{"compound": "Pt vacancy on Al/Pt-terminated fluorite PtAl2(110)", "system": "ideal cut", "method": "DFT-PBEsol", "remark": "not checked against measurements; this ideal face wouldn't be stable in equilibrium", "effective formation energy for the stoichiometric composition of the bulk at 300 °C, relative to that bulk [eV]": 0.80}
{"compound": "a-HfO2 slab with 6.7 surface OH per nm²", "system": "reaction O-H* + Ru(tmm)(CO)3 → O-Ru(CO)3(tmm·H)* (Ru(tmm)(CO)3 = tricarbonyl(trimethylenemethane)ruthenium) at a full inhibitor layer of acetylacetone (enol) (bound by Hacac + OH* → C5H7O2* + H2O; 3.3 per nm²), less one molecule per cell,, 1.19 nm² cell", "method": "HSE06-D3(BJ)//r2SCAN+rVV10", "remark": "not checked against measurements; a higher saddle may lie on the way; an unconfirmed saddle; one patch of a glass that a learned potential made", "TS energy relative to separated reactants [eV]": 1.47, "activation energy E_a referenced to the adsorbed state [eV]": 2.03, "transition-state destabilization by the inhibitor (positive if raised), inhibited minus uninhibited surface at their respective best sites [eV]": 1.07}
{"compound": "diffusion of the Si self-interstitial along the (211) twin boundary in C11b MoSi2", "method": "DFT (r2SCAN)", "remark": "not checked against measurements", "ΔE_m ([1-20]) [eV]": 0.90, "ΔE_m ([21-5]) [eV]": 0.90, "lowest activation energy for migration along the boundary minus that in the bulk [eV]": 0.48, "migration barrier in the easiest direction minus the bulk's, plus the segregation energy [eV]": -3.49}
{"compound": "a-SiO2 slab with 4.1 surface OH per nm²", "system": "reaction O-H* + HfCl4 → O-HfCl3* + HCl at a full inhibitor layer of butyl(dimethylamino)dimethylsilane (bound by SiMe2(nBu)(NMe2) + H* → SiC6H15* + C2H7N; 2.1 per nm²), 1.45 nm² cell", "method": "r2SCAN+rVV10", "remark": "an unconfirmed saddle; one patch of a glass that a learned potential made; the slab has a lower form", "Bader charge of the reacting O atom at the transition state [e]": -1.49, "Bader charge of the reacting H atom at the transition state [e]": 0.47, "Bader charge of the reacting Hf atom at the transition state [e]": 2.49, "Bader charge of the reacting Cl atom at the transition state [e]": -0.47}
{"compound": "ordered Hf0.5Zr0.5O2", "space_group": "Pc, monoclinic", "system": "nearest-neighbor F_{O}–Ga_{Hf} pair, polar orthorhombic phase, Hf and Zr in alternate (001) planes, charge 0, on the O site with 2 Hf at 2.04 to 2.13 Å and 1 Zr at 2.17 Å, atom: F with 1 Hf at 2.07 Å, 1 Zr at 2.21 Å, 1 Ga at 2.42 Å and 3 O at 2.47 to 2.66 Å, part of the defect", "method": "r2SCAN ΔSCF", "remark": "such values missed their lab check, which had only other elements", "ΔE_B(F 1s) relative to F_O (q = +1) [eV]": -0.61, "initial-state contribution to the F 1s core-level shift relative to substitutional F on the O site in charge state +1 [eV]": -0.58, "core-hole screening contribution to the F 1s binding-energy shift with respect to substitutional F_O with charge +1 [eV]": -0.03}
{"compound": "TaN", "space_group": "P-6m2", "system": "interstitial B, most stable site, B taken from B2H6 with release of H2", "method": "PBEsol on rescaled r2SCAN geometries", "remark": "not checked against measurements", "E_sol (no ZPE) [eV]": 5.12, "solution energy with zero-point vibrational energy (ZPVE) evaluated at the r2SCAN level [eV]": 4.81}
{"compound": "*SiH3CH3 → *CH3 + *SiH3 on the Si-terminated (112) facet of tetragonal-phase WSi2", "method": "RPBE//rev-vdW-DF2", "remark": "not checked against measurements", "ΔE_r (each adsorbed species calculated separately) [eV]": -1.19}
{"compound": "amorphous In-Zn mixed oxide with a molar In-to-Zn ratio of 1:3", "system": "O atom (neighbours Zn at 1.95 Å (which has 3 O), Zn at 1.98 Å (4 O), Zn at 2.10 Å (3 O), In at 2.22 Å (6 O), Zn at 2.41 Å (4 O); 2.23 Å from the defect) at an O vacancy holding one H (charge -1; as H on metal; the missing O was bonded to 4 Zn; nearest metals Zn at 1.3 Å, Zn at 1.7 Å, Zn at 1.7 Å, Zn at 2.8 Å and In at 3.3 Å)", "method": "DFT (r2SCAN)", "remark": "such values missed their lab check; a learned potential made the glass; it may ionize in a larger cell; metals trap two of the electrons, and in HSE06 such forms are almost never as stable as charge +1; includes a lasting rearrangement of the glass; the sign means little, as η is near 1", "nuclear quadrupole coupling constant C_Q of ¹⁷O [MHz]": -1.96, "electric field gradient asymmetry parameter": 0.82}
{"compound": "an O vacancy holding two H in amorphous Ga-Zn oxide (Ga:Zn = 1:1)", "system": "8 sampled sites that can trap electrons, Fermi level at the conduction band minimum", "method": "DFT (r2SCAN)", "remark": "a learned potential made the glass; not checked against measurements", "fraction of sites with thermodynamically stable charge state +2 [%]": 62, "fraction of sites with thermodynamically stable charge state 0 [%]": 38}
{"compound": "amorphous phase of In-Ga-Zn-O with 1:1:2 cation stoichiometry", "system": "O atom (neighbours Ga at 1.88 Å (which has 5 O), In at 2.04 Å (5 O), In at 2.18 Å (4 O); 3.87 Å from the defect) at an O vacancy holding one H (charge -1; as H on metal; the missing O was bonded to 1 In, 1 Ga and 2 Zn; nearest metals In at 1.7 Å, In at 2.1 Å, Zn at 2.2 Å, Ga at 2.7 Å and Zn at 3.2 Å)", "method": "LAK on r2SCAN geometries", "remark": "such values missed their lab check; a learned potential made the glass; metals trap two of the electrons, and in HSE06 such forms are almost never as stable as charge +1; includes a lasting rearrangement of the glass", "nuclear quadrupole coupling constant C_Q of ¹⁷O [MHz]": 3.14, "electric field gradient asymmetry parameter": 0.61}
{"compound": "gaseous As(tBu)", "system": "name: (tert-butyl)arsenic", "method": "ωB97M-V without VV10//ωB97X-D3(BJ)", "remark": "not checked against measurements", "mean static electronic polarizability ⟨α⟩ [Å³]": 12.5}
{"compound": "a 4-atom Sn cluster on bare TiN(111), ending in Ti", "system": "unreacted with the surface", "method": "r2SCAN+rVV10", "remark": "this method missed its lab check; the program warned about an electronic state; the slab's magnetism may be an artefact", "energy of the heaped or upright form less the flat-lying form [eV]": 0.93}
{"compound": "gas-phase DEA channel SiF3(NH3) + e⁻ → SiF3⁻ + NH3", "method": "CCSD(T)//ωB97X-D3(BJ)", "remark": "not checked against measurements", "0 K thermochemical threshold energy [eV]": -1.99}
{"compound": "an isolated pair of neutral V and Y atoms", "system": "lowest electronic state found, the interaction energy over the bare nuclei's repulsion", "method": "scalar-relativistic r2SCAN", "remark": "not checked against measurements", "φ(r = 0.25 Å)": 0.181, "φ(r = 0.3 Å)": 0.144, "φ(r = 0.35 Å)": 0.114, "φ(r = 0.4 Å)": 0.0896, "φ(r = 0.45 Å)": 0.0720, "φ(r = 0.5 Å)": 0.0588}
{"compound": "Ta at the Σ13 (31-40)[0001] symmetric tilt grain boundary in hcp Ru", "system": "one solute atom per 0.83 nm²", "method": "DFT (r2SCAN)", "remark": "only its sign was checked against measurements; the host has moments that may be an artifact", "ΔW_sep per solute atom (Rice-Wang), as-cleaved solute site, negative for embrittlement [eV]": 0.58, "W_sep(segregated) − W_sep(clean), as-cleaved solute position [J/m²]": 0.11}
{"compound": "Si-O bond breaking by acid hydrolysis (H3O⁺, aqueous) in the Si(OH)2F-OSiH3 cluster model of SiO2", "system": "4 further explicit waters, etchant at 1 mol/L, associative path", "method": "LC-ωPBE-D3(BJ)/SMD//B3LYP-D4", "remark": "this method missed its lab check; probably too high, as the hydronium must stay beside the bond", "TS4 Gibbs energy ΔG referenced to the separate reactants at 25 °C (Si–O bond rupture) [kJ/mol]": 68.0, "relative Gibbs energy of the post-reaction complex (25 °C, separated reactants as zero) [kJ/mol]": 45.8}
{"compound": "Al(acac)Cl adsorbed on Al-terminated RuAl(100)", "system": "acac: acetylacetonate", "method": "rev-vdW-DF2", "net Bader charge of the adsorbate [e]": -1.19, "work function shift on adsorption at 1 adsorbate per 1.07 nm² [eV]": 0.44, "highest-frequency harmonic mode of the adsorbate [cm^-1]": 3054}
{"compound": "InGaZnO4 with an amorphous structure", "system": "O atom (bonded to 2 Ga and 1 Zn; 3.90 Å from the defect) at interstitial H (charge -1; as H on metal; nearest metals Zn at 1.8 Å, In at 2.0 Å, Ga at 2.8 Å, Ga at 3.1 Å and In at 3.2 Å)", "method": "LAK on r2SCAN geometries", "remark": "such values missed their lab check; a learned potential made the glass; usually not the lowest form at this charge", "nuclear quadrupole coupling constant C_Q of ¹⁷O [MHz]": 5.58}
{"compound": "amorphous phase of In-Ga-Zn-O with 2:2:1 cation stoichiometry", "system": "O atom (of a hydroxyl; neighbours Zn at 1.99 Å (which has 4 O), In at 2.26 Å (6 O), In at 2.47 Å (4 O); H at 0.969 Å; 0.97 Å from the defect) at interstitial H (charge -1; as a hydroxyl; nearest metals Zn at 2.2 Å, In at 2.5 Å, In at 2.6 Å, Ga at 2.7 Å and Zn at 2.7 Å)", "method": "DFT (r2SCAN)", "remark": "such values missed their lab check; a learned potential made the glass; metals trap two of the electrons, and in HSE06 such forms are almost never as stable as charge +1; includes a lasting rearrangement of the glass", "nuclear quadrupole coupling constant C_Q of ¹⁷O [MHz]": -6.25, "electric field gradient asymmetry parameter": 0.54}
{"compound": "Sr-doped polar orthorhombic ZrO2 (Pca2₁) with Sr on 6.25% of cation sites and charge-compensating vacancies on 3.12% of O sites", "system": "(111) film at 0% biaxial strain, one quasi-random Zr30Sr2O62 cell", "method": "DFT (LDA)", "remark": "not checked against measurements", "lattice parameter a [Å]": 5.231, "lattice constant b [Å]": 5.021, "lattice parameter c [Å]": 5.082}
{"compound": "gas-phase reaction YCl3(NMe3) → YCl3 + NMe3", "method": "a collision-limit estimate on CCSD(T)//PBE0-D3(BJ)", "remark": "not checked against measurements", "log10(k∞,max/s⁻¹) at 200 °C": -0.8, "log10(k∞,max/s⁻¹) at 300 °C": 2.6, "log10(k∞,max/s⁻¹) at 400 °C": 4.9}
{"compound": "AlN(0001) with a mixed 3:1 NH2:NH3 termination, one group on every top Al atom", "system": "reaction N-H* + HfCpCl3 → N-Hf(C5H5)Cl2* + HCl (HfCpCl3 = trichloro(cyclopentadienyl)hafnium), 1.00 nm² cell, gas at 10 Pa", "method": "transition-state theory on rev-vdW-DF2//r2SCAN+rVV10", "remark": "this method missed its lab check on sticking probabilities; the polar slab has an unscreened field", "k_B T² d ln k/dT for the reaction from the adsorbed state at 250 °C [eV]": 1.12, "log10 of the first-order rate constant for reaction of the adsorbed species, in s⁻¹, at 250 °C": -0.3, "log10 of the reaction probability at 250 °C": -13.4}
{"compound": "aqueous cleavage of the Si-H bond of Si-H at a corner of a ten-atom cage cut from silicon and capped with H, as on a (111) face (a cluster model of silicon) by HF", "system": "3 further explicit waters, etchant at 1 mol/L, direct path with no adduct", "method": "ωB97M-V/C-PCM//B3LYP-D4", "remark": "this method missed its lab check", "G(reactant complex) − G(separated reactants) at 25 °C [kJ/mol]": 37.8, "G(TS) − ΣG(isolated reactants) at 25 °C for Si–F formation and Si–H scission with transfer of 3 H [kJ/mol]": 135.3, "relative Gibbs energy of the post-reaction complex (25 °C, separated reactants as zero) [kJ/mol]": -15.4}
{"compound": "amorphous Ga-Zn oxide (Ga:Zn = 2:1)", "system": "O atom (bonded to 3 Ga; 2.46 Å from the defect) at an O vacancy holding two H (charge 0; as two H on metals; the missing O was bonded to 3 Ga; nearest metals Ga at 1.9 Å, Ga at 2.0 Å, Ga at 2.4 Å, Ga at 3.3 Å and Ga at 3.4 Å)", "method": "LAK on r2SCAN geometries", "remark": "such values missed their lab check; a learned potential made the glass; the sign means little, as η is near 1", "nuclear quadrupole coupling constant C_Q of ¹⁷O [MHz]": 4.19}